First-principles data

* low-density amorphous InGaZnO4 (5.24 g/cm³), O atom (of a hydroxyl; neighbours Ga at 1.88 Å (which has 4 O), In at 2.17 Å (5 O); H at 0.977 Å; 0.98 Å from the defect) at interstitial H (charge +1; as a hydroxyl; nearest metals Ga at 2.3 Å, Zn at 2.5 Å, In at 2.6 Å, Ga at 2.8 Å and Zn at 3.4 Å), spectrum broadened by 1 eV, photon energies calibrated using the experimental ZnO peak: r2SCAN with a full core hole (remark: not checked against measurements; a learned potential made the glass; includes a lasting rearrangement of the glass) peak cross-section of the O K-edge absorption (1st of 2 peaks) 1.32 Mb, peak cross-section of the O K-edge absorption (2nd of 2 peaks) 1.15 Mb